a Si dangling bond (backed by two O and one Si) near the interface of SiO2 on Si(001) (model 2) (0.9 Å into the amorphous SiO2 from interface 1, total charge 0, reaction: Si-F + H2O → Si-OH + HF) was studied in RPBE + transition-state theory with a kT/h prefactor (remark: one path at one site in one model; not checked against measurements), where its log10 of the zero-point-corrected forward rate per second (at 125 °C) equals -6.2 and its log10 of the zero-point-corrected forward rate per second (at 400 °C) equals 1.9.